Simulation summary

When a wurtzite Al0.67Sc0.33N(0001) capacitor with short-circuited Pt(111) electrodes (8 cation planes, ordered alloy with zigzag chains of the minority cation, fcc Pt strained to the film, abrupt single-domain model, first metal plane of the top electrode replaced by Nb, polarization pointing away from the top interface) is calculated with TASK on r2SCAN+rVV10 geometries (remark: not checked against measurements; an electrode reconstructed), the change in the top-interface n-type Schottky barrier height relative to the unmodified interface is -1.23 eV.

When the Ru/o-Hf0.5Zr0.5O2/Ru stack in short circuit ((111)-oriented Pca2_1 film, (0001)-oriented metal) (6 cation planes thick, ordered alloy, hcp Ru strained to fit the film, abrupt single-domain model, polarization relative to cubic fluorite, Ta replacing the metal in the top electrode's first plane, P pointing toward the top interface) is calculated with TASK on r2SCAN+rVV10 geometries (remark: not checked against measurements; the film became distorted at an interface), the change in the top-interface n-type Schottky barrier height relative to the unmodified interface is -0.91 eV.